| compound | space group | method | result |
|---|---|---|---|
| Y4ScMg | P4/mmm | r²SCAN | plasma frequency ωp 2.52 eV; vF,rms 2.76 ×10⁵ m/s; product of resistivity and mean free path 23.2 ×10⁻¹⁶ Ω m²; ħω_p,min 1.54 eV; maximum plasma energy ħω_p 2.88 eV; resistivity–mean free path product along the best axis 18.1 ×10⁻¹⁶ Ω m² |
| MnCoPt3 | Cmcm | r²SCAN | plasma frequency ωp 5.45 eV; vF,rms 5.72 ×10⁵ m/s; product of resistivity and mean free path 10.4 ×10⁻¹⁶ Ω m²; ħω_p,min 2.44 eV; maximum plasma energy ħω_p 6.48 eV; resistivity–mean free path product along the best axis 7.51 ×10⁻¹⁶ Ω m² |
| PdPt7Ge2Bi2 | I4/mmm | r²SCAN | plasma frequency ωp 4.94 eV; vF,rms 6.04 ×10⁵ m/s; product of resistivity and mean free path 13.5 ×10⁻¹⁶ Ω m²; ħω_p,min 2.12 eV; maximum plasma energy ħω_p 5.86 eV; resistivity–mean free path product along the best axis 9.83 ×10⁻¹⁶ Ω m² |
| Ta2VPt3 | Pmma | r²SCAN | plasma frequency ωp 3.69 eV; vF,rms 4.07 ×10⁵ m/s; product of resistivity and mean free path 16.3 ×10⁻¹⁶ Ω m²; ħω_p,min 2.77 eV; maximum plasma energy ħω_p 4.31 eV; resistivity–mean free path product along the best axis 12.9 ×10⁻¹⁶ Ω m² |
| RuAl4 | Cm | r²SCAN | plasma frequency ωp 2.95 eV; vF,rms 3.96 ×10⁵ m/s; product of resistivity and mean free path 24.2 ×10⁻¹⁶ Ω m²; ħω_p,min 2.69 eV; maximum plasma energy ħω_p 3.32 eV; resistivity–mean free path product along the best axis 18.5 ×10⁻¹⁶ Ω m² |
| Hf2Sb | I4/mmm | r²SCAN | plasma frequency ωp 3.21 eV; vF,rms 4.27 ×10⁵ m/s; product of resistivity and mean free path 22.1 ×10⁻¹⁶ Ω m²; ħω_p,min 3.10 eV; maximum plasma energy ħω_p 3.41 eV; resistivity–mean free path product along the best axis 20.4 ×10⁻¹⁶ Ω m² |
| CeEuAgSi3 | Fmmm | r²SCAN | plasma frequency ωp 1.85 eV; vF,rms 2.21 ×10⁵ m/s; product of resistivity and mean free path 36.7 ×10⁻¹⁶ Ω m²; ħω_p,min 1.40 eV; maximum plasma energy ħω_p 2.14 eV; resistivity–mean free path product along the best axis 27.6 ×10⁻¹⁶ Ω m² |
| Ca2Pt2O7 | Fd-3m | r²SCAN | plasma frequency ωp 1.42 eV; vF,rms 1.32 ×10⁵ m/s; product of resistivity and mean free path 40.0 ×10⁻¹⁶ Ω m²; spin polarization of the current -97 % |
| W5Mo4 | C2/m | r²SCAN | plasma frequency ωp 7.20 eV; vF,rms 8.35 ×10⁵ m/s; product of resistivity and mean free path 8.41 ×10⁻¹⁶ Ω m²; ħω_p,min 6.97 eV; maximum plasma energy ħω_p 7.42 eV; resistivity–mean free path product along the best axis 7.87 ×10⁻¹⁶ Ω m² |
| SrMgAgSn2 | I-4m2 | r²SCAN | plasma frequency ωp 4.18 eV; vF,rms 8.99 ×10⁵ m/s; product of resistivity and mean free path 25.7 ×10⁻¹⁶ Ω m²; ħω_p,min 3.45 eV; maximum plasma energy ħω_p 4.50 eV; resistivity–mean free path product along the best axis 22.8 ×10⁻¹⁶ Ω m² |
| Ca2Pd3As3 | Immm | r²SCAN | plasma frequency ωp 3.10 eV; vF,rms 4.64 ×10⁵ m/s; product of resistivity and mean free path 26.3 ×10⁻¹⁶ Ω m²; ħω_p,min 2.03 eV; maximum plasma energy ħω_p 3.70 eV; resistivity–mean free path product along the best axis 18.7 ×10⁻¹⁶ Ω m² |
| Cu8AuZn4 | Pmm2 | r²SCAN | plasma frequency ωp 6.96 eV; vF,rms 9.21 ×10⁵ m/s; product of resistivity and mean free path 10.1 ×10⁻¹⁶ Ω m²; ħω_p,min 6.20 eV; maximum plasma energy ħω_p 7.54 eV; resistivity–mean free path product along the best axis 8.93 ×10⁻¹⁶ Ω m² |
| NiPd2Sb2 | Ibam | r²SCAN | plasma frequency ωp 4.47 eV; vF,rms 5.76 ×10⁵ m/s; product of resistivity and mean free path 15.5 ×10⁻¹⁶ Ω m²; ħω_p,min 4.05 eV; maximum plasma energy ħω_p 5.12 eV; resistivity–mean free path product along the best axis 12.4 ×10⁻¹⁶ Ω m² |
| Zn2In3Ga9 | Immm | r²SCAN | plasma frequency ωp 6.66 eV; vF,rms 9.98 ×10⁵ m/s; product of resistivity and mean free path 11.8 ×10⁻¹⁶ Ω m²; ħω_p,min 6.14 eV; maximum plasma energy ħω_p 7.52 eV; resistivity–mean free path product along the best axis 9.88 ×10⁻¹⁶ Ω m² |
| La4AgIn12 | Im-3m | r²SCAN | plasma frequency ωp 3.58 eV; vF,rms 5.20 ×10⁵ m/s; product of resistivity and mean free path 22.2 ×10⁻¹⁶ Ω m² |
| Sm2Re3Si5 | P4/mnc | r²SCAN | plasma frequency ωp 1.85 eV; vF,rms 2.55 ×10⁵ m/s; product of resistivity and mean free path 39.4 ×10⁻¹⁶ Ω m²; ħω_p,min 1.15 eV; maximum plasma energy ħω_p 2.75 eV; resistivity–mean free path product along the best axis 18.6 ×10⁻¹⁶ Ω m² |